{"formula": "amorphous InGaZnO4 (cooled at 3 K/ps)", "case": "O atom (neighbours Ga at 1.86 Å (which has 4 O), Zn at 2.02 Å (4 O), Zn at 2.08 Å (4 O), Zn at 2.17 Å (4 O); 2.56 Å from the defect) at an O vacancy (charge +2; the missing O was bonded to 1 In and 2 Ga; nearest metals Ga at 2.4 Å, Zn at 2.7 Å, Ga at 2.7 Å, In at 2.8 Å and Zn at 2.8 Å), 1 eV broadening, energy scale calibrated to ZnO's measured peak", "xc": "LAK with a full core hole on r²SCAN geometries", "remark": "not checked against measurements; a learned potential made the glass", "peak absorption cross section at the oxygen K edge (1st peak out of 3) [Mb]": 1.21, "O K-edge XAS intensity at the top of peak 2 of 3 (as a cross section) [Mb]": 0.39, "oxygen K-edge X-ray absorption cross section at peak 3 of 3 [Mb]": 0.42}